Within PBEsol, Nᵢ diffusion in ZnGaInO₄ [P2/m] (with its cations ordered, path: the lowest for long-range travel along one line, charge -1) (remark: a rival form or path lies close; not checked against measurements) is found to have a lowest eigenvalue of the saddle-point elastic dipole tensor relative to the orientation-averaged ground state (positive for lattice expansion) of -5.8 eV, a middle principal value of the elastic dipole difference between the transition state and the orientational average of the ground state, positive for expansion of -3.6 eV and a largest principal value of the saddle-point elastic dipole tensor relative to the orientationally averaged ground-state dipole tensor (positive for lattice expansion) of 6.1 eV. Within r²SCAN+rVV10, Ir_6 adsorbed on F-covered α-cristobalite SiO₂(101) (4.9 F/nm²) (most stable flat-lying geometry) (remark: the flat form isn't level) is found to have a shortest Ir-Ir distance in the cluster of 2.35 Å, a minimum distance to surface F atoms of 3.05 Å, a Bader charge transfer from the cluster to the support (positive when the cluster loses electrons) of 0.14 e, a net Hirshfeld spin moment of the cluster of 0.1 μB and a cluster–support adhesion energy, E_adh (gas-phase cluster fixed in the adsorbed geometry as reference, positive for binding) of 0.97 eV.